Simulation summary

crystal & space group & case & functional & mean NN distance [Å] & mean bond length between the V site and its 6 nearest neighbours [Å] \\
\hline
VTaO4 & P-42_1m, #113 & at the lattice parameters of TaNbO4 & PBEsol & 1.995 & 2.040 \\